First-principles data

Task: estimate the PET-OMAD-S (machine-learned potential) result for rhombohedral CdHg3S3Se (R3m, no. 160).
Answer: polycrystalline shear modulus in the Voigt-Reuss-Hill approximation 14.70 GPa, VRH-averaged elastic modulus E 40.54 GPa, stiffness matrix element C11 80.99 GPa, stiffness matrix element C12 45.70 GPa, stiffness matrix element C13 40.56 GPa and stiffness matrix element C33 88.12 GPa

Q: What does r2SCAN+rVV10 give for trigonal ordered Hf0.2Zr0.8Se2 (P-3m1, no. 164)?
A: The formation energy per atom is -1.57 eV per atom.

Task: estimate the DFT-HSE06 result for rhombohedral NaLaHf2O6 (R3, no. 146).
Answer: calculated minimum direct energy gap 5.871 eV, polycrystalline shear modulus in the Voigt-Reuss-Hill approximation 78.54 GPa, VRH-averaged elastic modulus E 200.4 GPa, stiffness matrix element C11 290.1 GPa, stiffness matrix element C12 117.7 GPa and stiffness matrix element C13 90.55 GPa

Q: What does DFT-r2SCAN give for trigonal WVSi2C4 (P3m1, no. 156)?
A: The electronic density of states near the Fermi level (within about 0.2 eV) is 0.381 states/eV per atom.